Computed values

amorphous oxide with a metal composition of In:Ga:Zn = 1:3:2, O atom (neighbours Ga at 1.89 Å (which has 4 O), Zn at 1.93 Å (3 O), Ga at 1.96 Å (5 O); 2.99 Å from the defect) at an O vacancy (charge 0; the missing O was bonded to 2 Ga and 1 Zn; nearest metals Ga at 1.5 Å, Ga at 1.6 Å, Zn at 1.9 Å, Ga at 3.5 Å and Zn at 3.5 Å), broadening = 1 eV, energy calibrated to expt. ZnO peak | r2SCAN with a full core hole (remark: such values missed their lab check; a learned potential made the glass) | oxygen K-edge XAS onset (0.25 Mb cross-section threshold) 531.64 eV | spectral centroid Ec of the oxygen K-edge absorption in the range 528 to 548 eV 538.47 eV | E_peak (O K-edge XAS, peak 1 of 4) 534.9 eV | O K-edge NEXAFS peak energy (2nd peak out of 4) 537.4 eV | O K-edge XANES peak position (peak 3 of 4) 539.9 eV | O K-edge XANES peak energy (peak 4 of 4) 543.7 eV